With HSE06, we obtain for Se-site Sn in zinc-blende ZnSe a shortest Sn–Se bond length, q = +4 of 2.74 angstrom, a Sn off-site displacement, q = +4 of 1.73 angstrom, a shortest Sn–Se bond length, q = +3 of 2.80 angstrom, a Sn off-site displacement, q = +3 of 1.26 angstrom, a shortest Sn–Zn bond length, q = +1 of 2.56 angstrom and a Sn off-site displacement, q = +1 of 0.29 angstrom. With HSE06, we obtain for Sn_Mo defect in a free-standing 2H-MoSe₂ monolayer (remark: such sites, shapes and spins missed their lab check) a nearest-neighbor Sn–Se distance in charge state +1 of 2.66 angstrom, a Sn Bader charge, charge state +1 of 1.34 e, a nearest-neighbor Sn–Se distance in charge state 0 of 2.64 angstrom, a Sn Bader charge, charge state 0 of 1.36 e, a total magnetic moment (spin only) in charge state -1 of 1 μB and a nearest-neighbor Sn–Se distance in charge state -1 of 2.62 angstrom.